crystal & case & method & remark & wavenumber of the soft transverse optical phonon polarised along a [cm^-1] & b-axis soft-mode frequency [cm^-1] & soft phonon frequency for polarization along c [cm^-1] & soft-mode fraction of the ionic dielectric tensor component ε_ion,aa & fraction of the b-axis ionic permittivity due to the soft mode & ratio of the soft-mode dielectric strength to the ionic permittivity along c \\
\hline
rock-salt MgO with 1 Be for Mg in 16 formula units & (001) film at +2% biaxial strain, space group Cm, pseudocubic axes a ≤ b & r2SCAN+rVV10 & this method missed its lab check; r2SCAN+rVV10 missed a lab check of how strain shifts anatase's soft mode & 339 & 339 & 419 & 0.17 & 0.17 & 0.11 \\
Ba3Hf2O7 in the Ruddlesden-Popper structure & fully relaxed, space group I4/mmm, axes of the ideal Ruddlesden-Popper cell with a ≤ b & DFT (PBEsol) & the same calculation in r2SCAN+rVV10 missed its lab check & 99 & 99 & 121 & 0.26 & 0.26 & 0.27 \\
B1 MgO with 2 substitutional Be on the Mg sublattice per 16-formula-unit supercell & one quasi-random cell, (111) film at 0% biaxial strain, space group Cm, pseudocubic axes a ≤ b ≤ c & DFT (PBEsol) & the same calculation in r2SCAN+rVV10 missed its lab check; r2SCAN+rVV10 missed a lab check of how strain shifts anatase's soft mode & 440 & 440 & 388 & 0.14 & 0.13 & 0.34 \\
coherent rutile TiO2/HfO2 multilayer with periodic (110) stacking & space group Pm, stress-free 1/3 cation-layer sequence, a ≤ b along the ideal rutile cell axes & DFT-LDA & the same calculation in r2SCAN+rVV10 missed its lab check; the cell is polar, so this may be a frozen ferroelectric's response; undoped rutile TiO2 comes out much too soft & 197 & 197 & 84 & 0.38 & 0.38 & 0.14 \\
Sr5Ti4O13 in the Ruddlesden-Popper structure & (001) film at +1% biaxial strain, space group Cmc21, the ideal Ruddlesden-Popper cell's axes a ≤ b & DFT (PBEsol) & the same calculation in r2SCAN+rVV10 missed its lab check; functionals disagree on how polar it is; the cell is polar, so this may be a frozen ferroelectric's response; its symmetry isn't settled; r2SCAN+rVV10 missed a lab check of how strain shifts anatase's soft mode & 42 & 42 & 165 & 0.14 & 0.14 & 0.23 \\
coherent rutile TiO2/GeO2 multilayer with periodic (100) stacking & alternating 3 and 3 cation planes, zero stress, space group P2/m, ideal rutile axes & r2SCAN+rVV10 & this method missed its lab check; undoped rutile TiO2 comes out much too soft & 276 & 207 & 90 & 0.82 & 0.12 & 0.39 \\
rutile TiO2 with 2 Y for Ti and 1 O vacancy in 8 formula units & lowest arrangement found, (001) film at -2% biaxial strain, space group Imm2, the ideal rutile cell's axes a ≤ b & r2SCAN+rVV10 & this method missed its lab check; r2SCAN+rVV10 missed a lab check of how strain shifts anatase's soft mode; undoped rutile TiO2 comes out much too soft & 43 & 43 & 72 & 0.39 & 0.39 & 0.27 \\
anatase TiO2 with 3 Ti replaced by Sn in a supercell of 8 formula units & one quasirandom arrangement, vanishing stress tensor, sp. gr. P2, ideal anatase crystal axes labeled so that a ≤ b & r2SCAN+rVV10 & this method missed its lab check & 115 & 115 & 302 & 0.22 & 0.22 & 0.30 \\